First-principles data

wurtzite ZnO (P63mc), Au on Zn's site, charge +1, Au relaxed off the site by PBEsol (remark: sensitive to a small gap between the defect's levels) => Au self-force constant along the softest principal axis 5.5 eV/Å², Au self-force constant in the principal direction of intermediate stiffness 8.9 eV/Å², maximum principal value of the onsite force-constant tensor Φ_ii of the gold atom 29.5 eV/Å²